Simulation summary

Compound; Case; Theory; Remark; Result
gaseous Ge(allyl)2; name: bis(allyl)germanium; r2SCAN-D4//ωB97X-D3(BJ); not checked against measurements; "ionisation energy (vertical) 7.68 eV; adiabatic ionisation energy 7.23 eV; adiabatic electron affinity including structural rearrangement of the anion 0.59 eV; vertical detachment energy of the rearranged anion 1.29 eV"
amorphous SiO2 with 4.1 OH groups/nm²; "N atom (in C11H24N3Zr; bonded to 2 C and Zr; N-C 1.44 to 1.45 Å, N-Zr 2.04 Å) of reacted ZrCp(NMe2)3 (turned into C11H24N3Zr (with H from the slab, on O)), at a coverage of 0.69/nm²"; PBEsol ΔSCF on r2SCAN+rVV10 geometries; "its lab check passed, but had no case like this; one small patch, and a learned potential made the glass; the surface is metastable, as it has a lower form; other products may be lower"; N 1s XPS binding energy referred to the vacuum level of the surface before adsorption and calibrated to a single measured peak 403.16 eV
vacancy-compensated Mg-doped Pca2₁ Hf0.5Zr0.5O2, Mg on 3.12% of cation sites and vacancies on 1.56% of O sites; in-plane lattice fixed to the polar phase's (001) plane at -2% biaxial strain, most stable orientation of this phase, one Zr16Hf15MgO63 special quasirandom structure; r2SCAN+rVV10; not checked against measurements; "shortest edge length of the pseudo-cubic unit cell 4.937 Å; intermediate-length cell edge in the pseudocubic setting 5.137 Å; longest edge of the pseudocubic cell 5.264 Å"
Ru(0001), with a full layer of H in fcc hollows; N atom (bonded to H, and to 3 Ru of the surface) of intact adsorbed NH, coverage 0.99 per nm²; PBEsol ΔSCF on r2SCAN+rVV10 geometries; "at best metastable, as a reacted form is lower; a bond of the surface opens"; N 1s core-level binding energy relative to EF (calibrated against one experimental peak) 397.71 eV